1. ZrO₂ in the tetragonal P42/nmc phase with 12.5% aluminum and 6.25% tungsten substitution on the cation sublattice, no applied stress, one SQS realization with cell contents Zr₂₆Al₄W₂O₆₄: HSE06 on r²SCAN+rVV10 geometries (remark: the same calculation in r2SCAN+rVV10 missed its lab check; the tetragonal cell is distorted, and is tetragonal only on average) relative energy (monoclinic phase = 0) 15.7 meV per formula unit